Calculated properties

P4 S7 Sn1 (space group P3̄m1) by r2SCAN+rVV10 => volume 18.4 Å^3/atom
Co1 Fe3 Ni4 (space group C2/m), at the lattice parameters of Fe₃CoPd₄ by PBEsol (remark: doubtful) => magnetic moment per atom 1.62 Bohr magnetons per atom
HfZr4CN4 (space group R3m) by MACE-MPA-0 (machine-learned potential) => volume 12.3 Å^3/atom
Fe2 Ti1 Zn1 (space group P4/mmm) by r2SCAN (remark: doubtful) => volume 13.2 Å^3/atom
Cu2GeS3 (space group Imm2) by PET-OMAD-S (machine-learned potential) => volume 17.9 Å^3/atom
Co5 Ir4 Ni1 (space group P6̄m2) by PBEsol => magnetic moment per atom 0.90 Bohr magnetons per atom
Cu3 Ni6 Pd1 Sn2 (space group P3̄m1) by PBEsol => theoretical bandgap energy 0.00 eV
Fe2 O3 Pr2 Se2 (space group I4/mmm), biaxially strained by +1.5% in the (001) plane by PBEsol+SOC => mean density of states in a window of roughly ±0.2 eV centred on EF 2.221 states/eV per atom, largest atomic spin magnetic moment 3.091 Bohr magnetons, maximum absolute site-resolved orbital moment m_orb 1.813 Bohr magnetons
P6 V5 (space group Cmmm) by SOGGA => mean density of states in a window of roughly ±0.4 eV centred on EF 0.605 states/eV per atom, spin polarization near the Fermi level 3.95 %, largest atomic spin magnetic moment 1.020 Bohr magnetons
Cs₂UO₂Cl₄ (dicesium uranyl tetrachloride) (space group C2/m), biaxially strained by +1.5% in the (001) plane by PBEsol => total energy per atom referenced to zero strain 0.837 meV/atom, average in-plane stress (tensile positive) 0.306 GPa
Pu2SOCl2 (space group P-4m2) by PBEsol => magnetic moment per atom 1.67 Bohr magnetons per atom
Au7 W1 (space group I4/mmm) by PET-OMat-S (machine-learned potential) => c44 47.47 GPa, Poisson's ratio νH in the Hill approximation 0.418, longitudinal sound velocity vl (polycrystalline) 3.217 km s⁻¹, speed of sound (shear waves, polycrystal) 1.209 km s⁻¹, elastic-constant Debye temperature TD 156.8 K